Task: estimate the r2SCAN+rVV10 shifted to the HSE06 gap result for CdF2·2H2O (C2/m).
Answer: lowest photon energy with direct absorption coefficient α_dir ≥ 1 μm⁻¹ 6.15 eV, calculated offset of the absorption onset above the band gap 0.25 eV, lowest photon energy with direct absorption coefficient α_dir ≥ 10 μm⁻¹ 7.75 eV, direct-transition absorption coefficient α(589 nm) 0.00 per μm and maximum theoretical PV efficiency for a 0.5-micrometer-thick absorber (direct absorption only) 0.0 %